DFT (r2SCAN) gives sphalerite-type cadmium(II) selenide a lattice thermal conductivity at 300 K, averaged over x, y and z of 8.964 W/m·K and a mean phonon thermal conductivity κ$_{ph}$ at 300 K, excluding phonon-isotope scattering of 9.290 W/m·K. When CdSe (P63mc) is measured, the thermal conductivity is 0.063 W/(cm K) (300 K).
DFT (r2SCAN) gives zinc-blende magnesium selenide a lattice thermal conductivity at 300 K, averaged over x, y and z of 27.68 W/m·K and a mean phonon thermal conductivity κ$_{ph}$ at 300 K, excluding phonon-isotope scattering of 30.72 W/m·K.
DFT (r2SCAN) gives B$_6$As$_5$N (space group P31m, #157) a lattice thermal conductivity at 300 K, averaged over x, y and z of 110.8 W/m·K, a lattice thermal conductivity κ$_⊥$ (normal to c) at 300 K of 113.0 W/m·K, a κ$_L$ along the c axis at 300 K of 106.3 W/m·K and a mean phonon thermal conductivity κ$_{ph}$ at 300 K, excluding phonon-isotope scattering of 112.1 W/m·K.
PET-OMAD-S (machine-learned potential) predicts that MgSiO3 (space group R32) (at 2 GPa) has a lattice thermal conductivity at 300 K, averaged over x, y and z of 17.46 W/m·K, a lattice thermal conductivity κ$_⊥$ (normal to c) at 300 K of 15.07 W/m·K, a κ$_L$ along the c axis at 300 K of 22.24 W/m·K and a mean phonon thermal conductivity κ$_{ph}$ at 300 K, excluding phonon-isotope scattering of 17.67 W/m·K. In experiments on MgSiO3 (enstatite, Pbca) at ambient pressure, the thermal conductivity is 4.47 W/(m K) (293 K) and the thermal conductivity is 4.34 W/(m K) (293 K).